Calculated properties

| Formula | System | Theory | Remark | Full-layer coverage, until sites run out or further molecules gain over 0.6 eV less than the first [molecules per nm²] |
|---|---|---|---|---|
| methylated amorphous SiO2 (a model of SiOCH), with 2.8 Si-CH3 and 1.4 OH per nm² | inhibitor layer of (dimethylamino)dimethyl(octyl)silane (bound by SiMe2(nOct)(NMe2) + H* → SiC10H23* + C2H7N), 1.45 nm² cell | rev-vdW-DF2//r²SCAN+rVV10 | r2SCAN+rVV10 missed its lab check on layers' densities and losses; one more molecule would fit; one patch of a glass that a learned potential made; the slab may have a lower form | 0.7 |